Simulation summary

| Compound | Space group | Method | Formation enthalpy [eV/atom] |
|---|---|---|---|
| FePtSi | P6<sub>3</sub>/mmc | PET-OMat-S (machine-learned potential) | -0.4 |